monoclinic SiSeS (space group P21/c) by r2SCAN+D4 -> ρ_calc 3.05 g/cm3, E_hull (compound itself excluded from the hull) 5 meV per atom [expt.: SiSeS (phase not stated): density 2.67 g/cm³ (orthorhombic, shock-synthesised, X-ray density)]
tetragonal Hf5Bi4 (space group I4/m) by r2SCAN+rVV10 -> ρ_calc 12.38 g/cm3, E_hull (compound itself excluded from the hull) 37 meV per atom, energy of cohesion 5.08 eV/atom, DOS at the Fermi level 0.76 per eV per atom
rhombohedral BaMg2Sb2O8 (space group R-3) by r²SCAN -> ρ_calc 4.99 g/cm3, E_hull (compound itself excluded from the hull) 170 meV per atom, energy of cohesion 4.74 eV/atom
ZnAl5O8 (space group F-43m) by GGA-PBEsol -> ρ_calc 4.05 g/cm3, E_hull (compound itself excluded from the hull) 214 meV per atom, DOS at the Fermi level 0.09 per eV per atom
orthorhombic Dy2O2(CO3) (space group Cmcm) by HSE -> ρ_calc 7.17 g/cm3, E_hull (compound itself excluded from the hull) -13 meV per atom
orthorhombic SiNCl (space group Pca21) by optB86b-vdW -> ρ_calc 2.43 g/cm3, E_hull (compound itself excluded from the hull) -11 meV per atom
orthorhombic Cs2TeO4 (space group Pnma) by r2SCAN+rVV10 -> ρ_calc 4.73 g/cm3, E_hull (compound itself excluded from the hull) -93 meV per atom, energy of cohesion 3.79 eV/atom
Hf4CO (space group P21/c) by r²SCAN -> ρ_calc 13.11 g/cm3, E_hull (compound itself excluded from the hull) 58 meV per atom, energy of cohesion 7.34 eV/atom, DOS at the Fermi level 0.31 per eV per atom
Cs2TaCl4F2 (space group C2/m) by r2SCAN+rVV10 -> ρ_calc 4.08 g/cm3, E_hull (compound itself excluded from the hull) 18 meV per atom, energy of cohesion 4.37 eV/atom
Bi2FeO6 (space group P321) by r2SCAN+U -> ρ_calc 8.14 g/cm3, E_hull (compound itself excluded from the hull) 42 meV per atom, DOS at the Fermi level 0.19 per eV per atom
monoclinic Dy5Se7 (space group C2/m) by r²SCAN -> ρ_calc 7.33 g/cm3, E_hull (compound itself excluded from the hull) 17 meV per atom, DOS at the Fermi level 0.13 per eV per atom
cubic ordered Ga0.125Al0.875P (space group F-43m) by r2SCAN+rVV10 -> ρ_calc 2.57 g/cm3, E_hull (compound itself excluded from the hull) 1 meV per atom, energy of cohesion 4.30 eV/atom